DFT results

DFT-r2SCAN gives Mn at the Σ7 [-111] symmetric tilt boundary with a (321) boundary plane in bcc Mo (solute on the most highly compressed Mo site, 0.93 nm² of boundary per solute atom) (remark: this method missed its lab check) a ΔE_seg (bulk Mo substitutional reference, negative = exothermic segregation) of -0.54 eV.